With HSE06 on r2SCAN geometries, we obtain for an O atom (neighbours Ga at 1.87 Å (which has 4 O), In at 2.12 Å (4 O), In at 2.13 Å (5 O); 2.5 Å from the defect) at an O vacancy (charge +1; the missing O was bonded to 3 In and 1 Zn; nearest metals In at 1.8 Å, Zn at 1.9 Å, In at 2.5 Å, In at 2.6 Å and Ga at 3.5 Å) in amorphous InGaZnO4 (remark: a learned potential made the glass; this form is never the stable one in HSE06) a local s spin magnetization inside the PAW sphere of 0.006 electrons and a spin-up minus spin-down p occupancy of the atom's PAW sphere of 0.065 electrons.